First-principles data

TaMoC2 (P-6m2), at 3 GPa; DFT-r2SCAN; density of states at the Fermi level 0.355 states/eV per atom; mean Fermi velocity 4.904 10⁵ m/s
CuZnO2 (P3m1); DFT-PBE; density of states at the Fermi level 0.631 states/eV per atom; mean Fermi velocity 2.275 10⁵ m/s
Pt5NiGe2Si2 (Cm), -1% biaxial strain in the (001) plane; DFT (LDA); density of states at the Fermi level 0.367 states/eV per atom; energy relative to the unstrained cell 2.760 meV/atom; mean in-plane stress, positive in tension -2.751 GPa
SrRuO3 (Imma), at 5 GPa; DFT (LDA); density of states at the Fermi level 0.690 states/eV per atom; spin polarisation near the Fermi level 5.33 %; largest spin moment on one atom 0.680 μB; vs experiment: SrRuO3 (perovskite, Pnma) at ambient pressure: ordered moment 1.4 μB (for Ru, neutron diffraction)
TlBPAs (R3m); DFT-PBEsol; density of states at the Fermi level 0.162 states/eV per atom; mean Fermi velocity 5.917 10⁵ m/s
TiTaAl6 (P4/mmm); DFT-r2SCAN; density of states at the Fermi level 0.243 states/eV per atom
Rb2VPAs (Immm), at 4.5 GPa; DFT-PBE; density of states at the Fermi level 0.384 states/eV per atom; spin polarisation near the Fermi level 33.37 %; largest spin moment on one atom 1.655 μB
SbGaSe2Te, sheet, -0.5% biaxial strain in its plane; DFT (LDA); density of states at the Fermi level 0.138 states/eV per atom; energy relative to the unstrained cell 0.501 meV/atom; mean in-plane stress, positive in tension -0.536 N/m
WS3 (Pm-3m); GFN1-xTB (tight binding); density of states at the Fermi level 0.476 states/eV per atom; mean Fermi velocity 2.155 10⁵ m/s; energy relative to the P6/mmm structure -2.15 meV/atom
HfV (R-3m); DFT-PBE; density of states at the Fermi level 1.895 states/eV per atom; mean Fermi velocity 3.436 10⁵ m/s
titanium disilicide (Fm-3m); WC; density of states at the Fermi level 1.268 states/eV per atom; mean Fermi velocity 3.138 10⁵ m/s
Sn2ZrTe3S2Se (P3m1); PBE+D3(BJ); density of states at the Fermi level 0.272 states/eV per atom
Mo2GeSn (P-6m2), at 4 GPa; revTPSS (remark: doubtful); density of states at the Fermi level 0.830 states/eV per atom; mean Fermi velocity 2.533 10⁵ m/s
Fe2CoCu (Pmmm); DFT-PBEsol; density of states at the Fermi level 0.908 states/eV per atom; mean Fermi velocity 2.954 10⁵ m/s; largest spin moment on one atom 2.396 μB
CoPt2Fe (P4/mmm); DFT-PBE; density of states at the Fermi level 0.755 states/eV per atom; mean Fermi velocity 3.698 10⁵ m/s; spin polarisation near the Fermi level -47.49 %; largest spin moment on one atom 3.095 μB
AlRe3 (Fm-3m); DFT-r2SCAN (remark: doubtful); density of states at the Fermi level 0.752 states/eV per atom; mean Fermi velocity 3.683 10⁵ m/s
NbWC2 (P-6m2); DFT-PBE (remark: doubtful); density of states at the Fermi level 0.378 states/eV per atom; mean Fermi velocity 6.855 10⁵ m/s
WMoO4 (Cmmm); rSCAN; density of states at the Fermi level 0.298 states/eV per atom
YNbC2 (R-3m); DFT-PBEsol; density of states at the Fermi level 0.176 states/eV per atom; mean Fermi velocity 5.117 10⁵ m/s
RuNiGe2 (P2_1), +1.5% biaxial strain in the (010) plane; AM05; density of states at the Fermi level 0.159 states/eV per atom
Sr2TiRuO6 (I4/m); DFT-r2SCAN; density of states at the Fermi level 0.221 states/eV per atom; spin polarisation near the Fermi level -100 %; largest spin moment on one atom 1.136 μB
TiMoSe2S2 (P-6m2); DFT-r2SCAN; density of states at the Fermi level 0.088 states/eV per atom
cobalt monoboride (Cmcm); r2SCAN+rVV10; density of states at the Fermi level 0.325 states/eV per atom; mean Fermi velocity 3.275 10⁵ m/s
CaHoPd2 (Fm-3m), +1.5% biaxial strain in the (001) plane; DFT-PBE (remark: not the ground state; doubtful); density of states at the Fermi level 7.838 states/eV per atom